DFT results

ωB97M-V/C-PCM//B3LYP-D4 gives the aqueous cleavage of the Ga-O bond of GaCl2(H2O)-OGa(OH)2(H2O) (a cluster model of Ga2O3) by OH⁻ (3 further explicit waters, etchant at 1 mol/L, hydrolysis) (remark: this method missed its lab check; the change with temperature is unreliable; the metal has fewer neighbors than in many solids, so may react far more easily than its film; the metal may hold too few waters; ωB97M-V's barriers on metals are below measured ones; forms with a further bridge, which can be much lower, were left out) a base-10 logarithm of the per-bond Eyring rate in s⁻¹ at 80 °C and an etchant concentration of 1 mol L⁻¹ of 9.2.
r2SCAN gives W in an interstitial position in α-alumina in R-3c, No. 167 (net spin moment: 0 μB for charge +6, 1 μB for charge +5, metastable defect configuration for charge +5) (remark: the same atoms are lower as another defect; one charge is never the lowest (negative U); an unsure charge correction; one charge would lose its carrier to a band) a generalised configuration coordinate offset ΔQ between the +6 and +5 charge states of 1.10 amu^½ Å and a maximum atomic displacement between charge states +6 and +5 of 0.07 Å.
r2SCAN predicts that the N–Zr complex (N_O–Zr_Hf) in monoclinic hafnium oxide (net charge -1, at the O lattice position having 4 Hf atoms 2.14 to 2.25 Å away) (remark: such values missed their lab check, which had only other elements; the frozen core may make Hf's shifts 10 to 20% too large) has an initial-state Hf 4f core-level binding-energy shift relative to the perfect crystal (single atom 2.6 Å from the defect center, lower value of the 2 inequivalent sites at that distance) of -0.53 eV, a Hf 4f BE shift vs. defect-free bulk in the initial-state approximation (single atom 2.6 Å from the defect centre, higher-valued of 2 environments at this distance) of -0.43 eV, an initial-state Hf 4f core-level binding energy shift relative to the pristine crystal for an atom 2.7 Å from the defect center of -0.53 eV and an initial-state Hf 4f core-level binding energy shift relative to the pristine crystal for an atom 4.1 Å from the defect center of -0.28 eV.
HSE06 predicts that Sn-site Mn in rutile tin dioxide (charge -1, spin 2, about C2h symmetry, nucleus: O with 1 Mn at 1.95 Å and 2 Sn at 2.07 to 2.08 Å, 1.95 Å from the atom with the most spin, mean of 2 alike) has an isotropic part of the ¹⁷O hyperfine tensor of 2.23 MHz, an electron–nuclear dipolar coupling constant T for ¹⁷O (A∥ = A_iso + 2T) of 1.92 MHz, a quadrupolar coupling constant χ of oxygen-17 of 6.74 MHz, an asymmetry parameter η of 0.17, a ∫(ρ↑ − ρ↓) dV over the atom's Voronoi cell of -0.010 electrons and a local s-channel spin population (PAW-sphere projection) of -0.002 electrons.